Crystal  System  Theory  Remark  Energy change on reactant adsorption (adsorbed minus separated) [eV]  net energy change from isolated reactants to isolated products [eV]  Reaction energy from isolated reactants to adsorbed products (before desorption) [eV]  E_des of the gas-phase product [eV]
α-cristobalite SiO₂(101) with a single-silanol surface concentration of 4.9 × 10¹⁴ cm⁻²  reaction Al-O-H* + LaCp3 → Al-O-La(C5H5)2* + CpH (next cycle's ligand exchange; following O-H* + AlMe3 → O-AlMe2* + CH4 and then O-AlMe2* + H2O → O-AlMe(OH)* + CH4 and then O-AlMe(OH)* + H2O → O-Al(OH)2* + CH4; the grafted Al is bonded to one O and one OH of the surface), simulation cell of area 1.63 nm²  r2SCAN+rVV10  not checked against measurements; the reference surface relaxed to a lower form; the starting fragment isn't quite the equation's  -1.58  -0.84  -1.76  0.92